Simulation summary

| Crystal | Space group | System | Method | Remark | Result |
|---|---|---|---|---|---|
| 4H-Ag | P63/mmc | -2.4% uniaxial strain along [11-20] | GFN1-xTB (tight binding) | - | strain energy 1.477 meV/atom; tension-positive uniaxial stress -1.458 GPa |
| BaAgSeF | No. 129 | [100] axis strained uniaxially by +2% | r²SCAN | - | calculated bandgap energy 1.70 eV |
| W₄Ag | No. 139 | - | rev-vdW-DF2 | - | enthalpy of formation 0.45 eV atom⁻¹ |
| RuAl5 | P-3m1 | - | HSE | without LO-TO splitting | highest phonon wavenumber at q = 0 (without LO–TO splitting) 352 cm⁻¹ |
| In₂Al₃P₄Sb | No. 8 | - | MACE-MPA-0 (machine-learned potential) | - | B0 77 GPa |
| Sr₂AsI | No. 166 | - | PET-OMAD-S (machine-learned potential) | - | lowest zone-centre optic mode frequency (negative when imaginary) 55.35 cm⁻¹ |
| Ca2Pd | I4/mcm | - | PET-OMat-S (machine-learned potential) | - | lowest zone-centre optic mode frequency (negative when imaginary) 50.84 cm⁻¹ |
| AlIn₃PAs₃ | No. 8 | - | GGA-PBEsol | - | enthalpy of formation -0.09 eV atom⁻¹ |
| MgHfN₂ | No. 166 | at p = 7.5 GPa | r²SCAN | - | cell parameter a 3.140 Å; c 15.09 Å; calculated density 8.920 g cm⁻³; average nearest-neighbor distance ⟨dNN⟩ 2.192 Å; shortest Hf nearest-neighbour distance 2.176 Å; longest Hf–neighbour distance in the first coordination sphere 2.176 Å |
| MgGeN₂ (magnesium germanium nitride) | No. 160 | ε = +1% along [0001], all other strain components zero | rev-vdW-DF2 | - | strain energy 1.045 meV/atom; tension-positive uniaxial stress 2.907 GPa |
| TiNb₇ | No. 123 | - | SevenNet-l3i5 (machine-learned potential) | without LO-TO splitting | highest phonon wavenumber at q = 0 (without LO–TO splitting) 201 cm⁻¹ |
| LuNbSi | No. 129 | - | HSE | - | DOS within ~0.2 eV of EF 0.823 states/eV per atom |